DFT results

bare (0001) surface of α-Al<sub>2</sub>O<sub>3</sub>, surface Al atom (bonded to 3 O, and to O of the adsorbate; 0.3 Å above the adsorbate-free surface's top heavy atom; one of 3 alike) beside intact adsorbed Ti(OMe)4, areal coverage of 0.73 per square nanometer | r2SCAN ΔSCF on r2SCAN+rVV10 geometries (remark: its lab check passed, but had no case like this) | Al 2p3/2 core-level shift with respect to the substrate line -0.14 eV | initial-state part of BE(Al 2p3/2) − BE(substrate Al 2p3/2) -0.42 eV | core-hole screening contribution to the Al 2p3/2 BE shift relative to the substrate signal 0.28 eV
clean AlN(10-10) slab, surface Al atom (bonded to 4 N, and to W of the adsorbate; 1.1 Å below the adsorbate-free surface's top heavy atom) beside reacted W(NtBu)2(NMe2)2 (split into C10H24N3W (on Al and N) and C2H6N (on Al)), areal coverage of 0.59 per square nanometer | PBEsol ΔSCF on r2SCAN+rVV10 geometries (remark: its lab check passed, but had no case like this; other products may be lower) | Al 2p3/2 core-level shift with respect to the substrate line 0.12 eV